Simulation summary

| formula | case | theory | remark | Ga 2p XPS binding energy shift vs. the mean over Ga atoms in the defect-free film [eV] |
|---|---|---|---|---|
| amorphous Ga-Zn oxide (Ga:Zn = 2:1) | Ga atom (with a share of the trapped electrons; neighbours O at 1.87, 1.92 and 1.98 Å; nearest metal Ga at 2.56 Å; 1.45 Å from the defect) at an O vacancy (charge 0; the missing O was bonded to 2 Ga and 1 Zn; nearest metals Ga at 1.4 Å, Ga at 1.6 Å, Zn at 2.4 Å, Ga at 3.1 Å and Ga at 3.3 Å) | LAK ΔSCF on r2SCAN geometries | not checked against measurements; a learned potential made the glass | -0.11 |